Simulation summary

Q: What does r2SCAN on HSE06 geometries give for In on Sn's site next to In on Sn's site in rutile SnO2 [P42/mnm] (charge +1, spin 3/2, about C1 symmetry, nucleus: Sn with 6 O at 2.01 to 2.16 Å, 5.17 Å from the atom with the most spin) (remark: a lower, rearranged state exists; a state with opposed spins is lower; the ground state is unsure; the isotropic part lacks core polarization)?
A: The Fermi contact term of the ¹¹⁹Sn hyperfine interaction is 44.3 MHz and the ¹¹⁹Sn dipolar hyperfine coupling T (A∥ = a_iso + 2T) is 1.85 MHz.